Calculated properties

When H interstitial near the Si(001) interface with HfSiO4 (d = 0.2 Å into a-HfSiO4 from the lower Si(001) interface (#2), bound to 1 O (q = +1) and to 1 Si (q = -1)) is calculated with TASK (remark: one site in one model; its depth differs with its charge; the same calculation in HSE06 missed its lab check), the defect level (+1/0) above EV of silicon is 0.17 eV. We ran DD-r2SCAN + one-dimensional multiphonon theory with HSE06 coupling on vanadium incorporated on the boron sublattice in c-BN (spin magnetic moments of 1 and 2 μB in charge states +1 and 0, respectively) (remark: other routes probably dominate; depends on where the coupling is taken; such values missed their lab check badly, and real capture can be far faster) and found that its direct multiphonon hole capture cross-section at 300 K, charge state 0 is 2.1e-24 cm². We ran G0W0@ωB97X-D3(BJ)//ωB97X-D3(BJ) on gaseous Fe(CO)4(SMe2) (name: tetracarbonyl(dimethyl sulfide)iron) (remark: not checked against measurements) and found that its binding energy of occupied level 7 counted down from the HOMO, degenerate levels counted once is 14.1 eV, its binding energy of occupied level 8 counted down from the HOMO, degenerate levels counted once is 14.2 eV, its binding energy of occupied level 9 counted down from the HOMO, degenerate levels counted once is 15.0 eV, its binding energy of occupied level 10 counted down from the HOMO, degenerate levels counted once is 15.2 eV, its binding energy of occupied level 11 counted down from the HOMO, degenerate levels counted once is 15.7 eV and its binding energy of occupied level 12 counted down from the HOMO, degenerate levels counted once is 15.8 eV. When the reaction Ir(cod)(Cp)* + O* → Ir(cyclo[CCHCHCHCH])(cod)* + OH* on Ir(211) precovered with 7.7 O per nm² (1.82 nm² cell, cod: 1,5-cyclooctadiene) is calculated with harmonic transition-state theory on rev-vdW-DF2 (remark: this method missed its lab check on clean surfaces' barriers; the barrier may be too low, as DFT didn't follow the whole path; may be too fast, as any rise to the separated fragments isn't counted), the log10 of the forward rate constant in site⁻¹ s⁻¹ at 200 °C and unit coverages is 6.5, the log10 of the forward rate constant in site⁻¹ s⁻¹ at 300 °C and unit coverages is 7.6 and the log10 of the forward rate constant in site⁻¹ s⁻¹ at 400 °C and unit coverages is 8.4. When the recoil ejection of Si2HF3 from the surface of Si(111), with one H on each top Si atom, then modified (added HF: 2.6 per nm²) (kick along the outward normal to the group Si2HF3 as a whole, which has 2 Si-Si bonds to the surface and whose Si lies 2.96 Å below the highest atom, 1.15 nm² cell at 0 K, one trajectory after a recoil of 15.97 eV) is calculated with r2SCAN molecular dynamics, the F_restoring on Si2HF3 at t = 80.8 fs is 0.82 eV/Å. We ran HSE06 ΔSCF on r2SCAN+rVV10 geometries on an O atom (in C7H9MgO3; bonded to C and O; one of 2 alike) of the adsorbed product of the step O-Mg(EtCp)* + O3 → O-Mg(EtCpO3)* (earlier: Mg(EtCp)2 binds at O-H and loses EtCp as EtCpH) on α-cristobalite SiO2(101) surface with 4.9 single silanol groups per nm² (coverage = 0.61/nm2) (remark: its lab check passed, but had no case like this; the product may have lower forms; less sure, as electrons probably drifted into a level that the hole pulls down) and found that its BE(O 1s) relative to E_vac of the surface prior to adsorption (single-line experimental calibration) is 538.19 eV and its ΔBE(O 1s) vs. the substrate peak is 0.24 eV. We ran G0W0@ωB97X-D3(BJ)//ωB97X-D3(BJ) on gaseous MoCl2(OH) (name: dichloro(hydroxo)molybdenum) (remark: not checked against measurements) and found that its binding energy of occupied level 1 counted down from the HOMO, degenerate levels counted once is 9.1 eV, its binding energy of occupied level 2 counted down from the HOMO, degenerate levels counted once is 9.2 eV, its binding energy of occupied level 3 counted down from the HOMO, degenerate levels counted once is 9.6 eV, its binding energy of occupied level 4 counted down from the HOMO, degenerate levels counted once is 11.8 eV, its binding energy of occupied level 5 counted down from the HOMO, degenerate levels counted once is 12.0 eV and its binding energy of occupied level 6 counted down from the HOMO, degenerate levels counted once is 12.2 eV. When an O atom (bonded to 3 In and 1 Ga; 3.12 Å from the defect) at an O vacancy (charge +2; the missing O was bonded to 3 In; nearest metals In at 2.3 Å, In at 2.5 Å, In at 2.8 Å, In at 3.0 Å and In at 3.1 Å) in amorphous indium gallium zinc oxide with an atomic ratio of In:Ga:Zn = 4:1:1 is calculated with HSE06 on r2SCAN geometries (remark: such values missed their lab check; a learned potential made the glass), the C_Q(¹⁷O) is -2.25 MHz. We ran r2SCAN+rVV10 on InMe3 adsorbed on β-Si3N4(10-10) with 4.5 NH2 and 4.5 NH per nm² (non-dissociative adsorption, θ = 0.76 nm⁻²) and found that its sum of the net atomic Bader charges over the adsorbate is -0.12 e and its vacuum-level change caused by the adsorbate is 0.50 eV. We ran TASK on interstitial O near the interface of amorphous ZrO2 on amorphous Al2O3 (3.2 Å into the amorphous ZrO2 from interface 2, bonded to 2 O at charge +2, bonded to 3 Zr at charge -2) (remark: one site in one model; the glass itself may hold the carrier; its depth differs with its charge; the same calculation in HSE06 missed its lab check) and found that its E(+2/+1) − EV, with EV of amorphous ZrO2 is 0.72 eV. We ran DFT-r2SCAN on Nb at the coincidence interface of Cu(111) with Ru(0001) (one solute atom per 0.72 nm², matched at 13:12 surface cells, rotated by 16.1°, Ru strained by -2.7% and -2.7%) (remark: not checked against measurements; an idealized interface, with no sites tried inside the Ru) and found that its energy change on moving the solute from a substitutional site in bulk Cu to the most stable segregation site is -1.38 eV. When the magnesium–nitrogen complex (Mg_Al–N_O) in sapphire (Al2O3) (charge +3, C1 symmetry, local vibrational mode: the 2nd highest of 2, an asymmetric O-N-O stretch) is calculated with DFT-r2SCAN, the mode kinetic energy fraction on the defect N is 0.51, the modal KE fraction (O neighbour, 1.37 Å from defect N) is 0.20, the modal KE fraction (O neighbour, 1.36 Å from defect N) is 0.13 and the inclination to the c axis of the motion of the nitrogen atom in the defect is 82 degrees. When a surface Ga atom (bonded to 3 N, and to Cl of the adsorbate; 0.1 Å below the adsorbate-free surface's top heavy atom; one of 2 alike) beside intact adsorbed TiCl4 on bare GaN(10-10) (coverage 1.01 per nm²) is calculated with HSE06 ΔSCF on r2SCAN+rVV10 geometries (remark: its lab check passed, but had no case like this; partly dissociated, with a bond stretched by over 18%), the ΔBE(Ga 2p3/2) vs. the substrate peak is 1.05 eV. We ran r2SCAN on HSE06 geometries on W on Hf's site next to interstitial H in HfZrO4 in Pc (polar orthorhombic phase, Hf and Zr in alternate (001) planes, charge -1, spin 1, about C1 symmetry, nucleus: Zr with 7 O at 2.04 to 2.26 Å, 3.41 Å from the atom with the most spin) (remark: hardly checked against measurements for such a metal; the isotropic part lacks core polarization; in a test radical the isotropic part was over 25% off the all-electron value) and found that its anisotropic component (A∥ − A_iso)/2 of the ⁹¹Zr hyperfine tensor is -0.39 MHz. We ran harmonic transition-state theory on optB88-vdW//rev-vdW-DF2 on the fragmentation of adsorbed AlH(CH2CHCH2) into AlH and CH2CHCH2 adspecies on Al-terminated NiAl(100) (remark: the same calculation in rev-vdW-DF2 missed its lab check on barriers; no saddle, as the path falls straight to the products) and found that its log10 of the forward rate constant in s⁻¹ at 200 °C is 12.1, its log10 of the forward rate constant in s⁻¹ at 300 °C is 12.3, its log10 of the forward rate constant in s⁻¹ at 400 °C is 12.3 and its log₁₀(k_−1/s⁻¹), reverse step, per site with θ = 1 for each reacting adsorbate, T = 300 °C is 5.0. We ran PBEsol on r2SCAN+rVV10 geometries on a slab model of the orthorhombic Pca21 ZrO2 (011) surface (free-standing, 8 cation layers) (bare slab, polar direction along c) (remark: not checked against measurements; it may have no barrier to the lower form; only metastable) and found that its vacuum level difference between the polar faces (positive minus negative) is -1.56 eV.